Computed values

We ran DD-r2SCANH on orthorhombic PbTi2SnO6 in No. 38 and found that its calculated direct gap E_g,dir is 2.902 eV.
When tetragonal Pd4Ni3Ga in No. 139 is calculated with LDA (remark: doubtful: it includes the strain energy of another functional's geometry), the E_f is -0.18 eV per atom.
We ran r2SCAN on trigonal In4Al2P3As3 in No. 156 and found that its bulk modulus K is 68 GPa.
We ran PBEsol on monoclinic ordered Y2S0.5Te2.5 in No. 12 and found that its mass density is 5.484 g/cm³, its nearest-neighbor distance averaged over all atoms is 2.942 angstrom, its cell parameter a is 18.32 angstrom, its b is 4.159 angstrom, its c lattice constant is 8.384 angstrom and its β (conventional cell) is 103.4 °.
When MgTiF6 in P-31c (-1.5% uniaxial strain along [0001]) is calculated with PET-MAD-S 1.6 (machine-learned potential), the strain energy E_s is 0.852 meV per atom and the uniaxial stress σ (positive in tension) is -1.489 GPa.
We ran PET-OMAD-S (machine-learned potential) on Mg3TiRh4 in P4/mmm (+1.2% uniaxial strain along [001]) and found that its strain energy E_s is 0.926 meV per atom and its uniaxial stress σ (positive in tension) is 1.691 GPa.
When cubic Ba2SrIrSe6 in No. 225 is calculated with vdW-DF-cx (remark: doubtful: it includes the strain energy of another functional's geometry), the E_f is -1.12 eV per atom.
When AcAgTeO6 in P312 is calculated with PBEsol, the E_f is -1.52 eV per atom.
We ran PBEsol on rhombohedral Sr2AuO2I in No. 166 and found that its lowest zone-centre optic mode frequency (negative when imaginary) is 50.70 cm^-1, its mean high-frequency relative permittivity is 4.289, its direction-averaged n(0) is 2.071 and its birefringence Δn (n_e − n_o) is 0.022.
When Ti4Ni4GeSi3 in Pm is calculated with PET-OMat-S (machine-learned potential), the E_f is -0.78 eV per atom.
When monoclinic In2HfBr2I4 in No. 12 (+3% (100) biaxial strain) is calculated with PBEsol, the strain energy E_s is 4.946 meV per atom and the mean in-plane stress (negative in compression) is 0.670 GPa.
When rhombohedral Sc4PtNi2Ga in No. 166 is calculated with HSE06, the density of electronic states g(E) within roughly 0.2 eV on either side of the Fermi level is 0.494 states/eV per atom, the isotropic shear modulus μ (Hill approximation) is 47.31 GPa, the E_Hill is 124.5 GPa, the second-order elastic constant C11 is 180.0 GPa, the second-order elastic constant C12 is 85.09 GPa and the second-order elastic constant C13 is 75.84 GPa.
We ran r2SCAN+D3(BJ) on monoclinic C2H3AgClN in No. 11 and found that its onset energy of strong light absorption (abs. coeff. 10/μm) is 3.994 eV, its optical reflectivity at a wavelength of 589 nm is 9.834 %, its real part of the complex refractive index at 589 nm is 1.914, its k (589 nm) is 0.000, its real part of the complex refractive index at 193 nm is 1.948 and its k (193 nm) is 0.672.
When rhombohedral NiAgPt5 in No. 160 is calculated with EAM (force field), the lowest zone-centre optic mode frequency (negative when imaginary) is 31.73 cm^-1.
When hexagonal Nb3In in No. 194 is calculated with PBEsol, the optical reflectivity at a wavelength of 589 nm is 59.68 %, the real part of the complex refractive index at 589 nm is 3.895, the k (589 nm) is 3.831, the real part of the complex refractive index at 193 nm is 1.420 and the k (193 nm) is 2.372.
We ran DD-PBE0 on Cs2PdF6 in Fm-3m (on the lattice of Fr2PdF6) and found that its calculated bandgap energy is 8.04 eV.